Simulation summary

amorphous InGaZnO4 of low density (5.53 g/cm³), O atom (bonded to 2 In and 1 Zn at 1.94 to 2.07 Å), defect-free, quenched sample 5
functional: HSE06 on r2SCAN geometries
remark: such values missed their lab check; a learned potential made the glass
electric quadrupole coupling constant C_Q of the O-17 nucleus: 5.01 MHz